| Crystal | Symmetry | Case | Functional | Remark | ⁹¹Zr hyperfine interaction tensor eigenvalue closest to zero [MHz] | Zirconium-91 principal hyperfine coupling (intermediate in magnitude) [MHz] | Zirconium-91 principal hyperfine coupling (largest in magnitude) [MHz] |
|---|---|---|---|---|---|---|---|
| monoclinic ZrO2 | P21/c | Y on Zr's site, charge 0, spin 1/2, about C1 symmetry, nucleus: Zr with 7 O at 2.06 to 2.19 Å, 2.19 Å from the atom with the most spin | HSE06 | a lower, rearranged state exists; the isotropic part is numerically unsure by about 3 MHz; the isotropic part lacks core polarization | 9.01 | 9.92 | 11.1 |
| HfZrO4 | Pc | La on Hf's site next to Ti on Hf's site, polar orthorhombic phase, Hf and Zr in alternate (001) planes, charge 0, spin 1/2, about C1 symmetry, nucleus: Zr with 7 O at 2.03 to 2.29 Å, 2.26 Å from the atom with the most spin | HSE06 | hardly checked against measurements for such a metal; a lower, rearranged state exists; the isotropic part is numerically unsure by about 3 MHz; the isotropic part lacks core polarization | 5.47 | 6.47 | 6.83 |